Computed values

When Zr2TiMo5N3 [P4/mmm, no. 123] is calculated with DFT-r2SCAN, the formation energy is -1.02 eV per atom.

When ZnAl2B2ON4 [P21] is calculated with DFT-r2SCAN, the calculated least direct gap is 2.79 eV.